Calculated properties

* Li2MgGeTe4 [I-4]: AM05 hole eff. mass (directional harmonic avg.) 0.399 m_0
* Mg2STe [P3m1], +2.25% biaxial strain in the (0001) plane: CAM-B3LYP calculated band gap 5.13 eV
* Mg6Ca2SrN6 [P-31m, No. 162]: M06 calculated band gap 3.85 eV
* Hf2BTe [R-3m, No. 166]: PET-OMat-S (machine-learned potential) elastic stiffness coefficient c44 87.69 GPa, isotropic Poisson ratio (VRH) 0.227, polycrystalline longitudinal sound velocity 4.590 km s⁻¹, transverse acoustic velocity vT in polycrystalline form 2.727 km s⁻¹, elastic Debye temperature θD 337.4 K
* LiNbO3-type SnZnO3 [R3c, No. 161], uniaxial [0001] strain of +0.75%: GGA-PBEsol (remark: without LO-TO splitting) ω_max(Γ) 666 cm⁻¹
* ordered Ga0.25Al0.75N [P-43m, No. 215], +1.5% equibiaxial strain in (001), other strain components zero: LAK energy difference ΔE with respect to the unstrained lattice 6.543 meV/atom, average in-plane stress (tensile positive) 6.558 GPa
* Na2K2OSe [P4mm, No. 99], (100)-plane biaxial strain: +0.8%: r²SCAN+D4 calculated band gap 2.30 eV
* BaTaNO2 [P4mm]: MS0 (remark: doubtful) hole eff. mass (directional harmonic avg.) 1.558 m_0
* ordered Al0.25Ga0.75N [P-43m, No. 215]: DFT-LDA (remark: doubtful: it includes the strain energy of another functional's geometry) mixing enthalpy with respect to F-43m AlN and F-43m GaN 1.042 meV/atom
* Ta2V2CN [P3m1]: r2SCAN meta-GGA intrinsic resistivity at 300 K 24.1 μΩ-cm
* Al3Ru4Ta [P4/mmm, No. 123]: GGA-PBEsol elastic stiffness coefficient c33 401.4 GPa, elastic stiffness coefficient c44 116.3 GPa, isotropic Poisson ratio (VRH) 0.284, polycrystalline longitudinal sound velocity 6.301 km s⁻¹, transverse acoustic velocity vT in polycrystalline form 3.462 km s⁻¹, elastic Debye temperature θD 479.4 K
* MgPb4S5 [Immm]: GGA-PBEsol elastic Debye temperature θD 239.1 K
* ordered Zr1.5Ti0.5N [Amm2, No. 38]: TPSS (remark: doubtful: it includes the strain energy of another functional's geometry) E_f -1.31 eV/atom
* V2MgSe4 [C2/m, No. 12]: HSE06 hybrid DFT (remark: doubtful: a missing or small moment may come from starting with too little spin, or none) E_f -0.98 eV/atom
* AlZn2YMg [I-4m2, No. 119]: DFT-LDA E_f -0.34 eV/atom
* SrPtZn [P4/nmm]: rMS-RPBEl D(E) averaged from about 0.2 eV below to about 0.2 eV above EF 0.344 states/eV per atom
* Sc2S [I4/mmm, No. 139]: GGA-PBEsol calculated band gap 0.00 eV
* KNa2Au3SbAs [R3m]: N12-SX me* 0.14 m_0
* InZn2AgO4 [I-42m, No. 121], uniaxial [110] strain of -2%: GGA-PBEsol (remark: without LO-TO splitting) ω_max(Γ) 556 cm⁻¹
* PdCo3Ni2 [P-6m2, No. 187], -1.5% equibiaxial strain in (11-20), other strain components zero: r2SCAN meta-GGA (remark: without LO-TO splitting) ω_max(Γ) 317 cm⁻¹
* Cu2MgSiSeSTe2 [Cm]: GGA-PBEsol polycrystalline shear modulus in the Voigt-Reuss-Hill approximation 22.92 GPa, Young's modulus (Voigt–Reuss–Hill average) 61.13 GPa, maximum zone-centre vibrational frequency of the computational cell 428.9 cm⁻¹, mixing enthalpy with respect to Fmm2 Cu2MgSiSe2Te2 and Fmm2 Cu2MgSiS2Te2 -0.875 meV/atom, isotropic Poisson ratio (VRH) 0.334, polycrystalline longitudinal sound velocity 4.341 km s⁻¹
* Al3Zn3Cu3Ni2Co [Cmm2, No. 35]: r2SCAN meta-GGA mean interatomic distance between cobalt and its 8 nearest neighbouring atoms 2.462 Å
* Ca2SrAs2 [P-3m1, No. 164], same cell size and shape as SrCa2P2: DD-RSH-CAM calculated minimum vertical band gap 2.794 eV
* RbClF2 [R-3m, No. 166], same cell size and shape as CsClF2: GGA-PBEsol low-frequency dielectric constant 8.1
* Tl2PdCl3Br [Amm2], +1.6% uniaxial strain along [001]: DSH+SOC calculated band gap 3.29 eV
* AlRbO2 [I-42d, No. 122]: DFT-LDA hole eff. mass (directional harmonic avg.) 1.767 m_0
* InZn2AgSe4 [I-42m, No. 121], -4.5% equibiaxial strain in (001), other strain components zero: GGA-PBEsol lowest optical-branch frequency at the BZ center (negative for an imaginary mode) 22.26 cm⁻¹
* KNaCuAs [Ama2]: GGA-PBEsol me* 0.31 m_0
* TaWMoRu [F-43m]: PET-OMAD-S (machine-learned potential) polycrystalline shear modulus in the Voigt-Reuss-Hill approximation 101.0 GPa, Young's modulus (Voigt–Reuss–Hill average) 269.1 GPa, elastic stiffness coefficient c11 387.3 GPa, elastic stiffness coefficient c12 208.1 GPa, elastic stiffness coefficient c44 109.3 GPa, isotropic Poisson ratio (VRH) 0.333
* GaBa2Si [Amm2, No. 38]: SevenNet-0 (machine-learned potential) E_f -0.49 eV/atom
* ordered PtS0.6SeTe0.4 [P3m1, No. 156], under 2 GPa: rVV10 (remark: without LO-TO splitting) ω_max(Γ) 287 cm⁻¹
* Nb2CoIr3 [R-3m]: HSE06 hybrid DFT (remark: doubtful: the cell isn't fully relaxed; without LO-TO splitting) ω_max(Γ) 354 cm⁻¹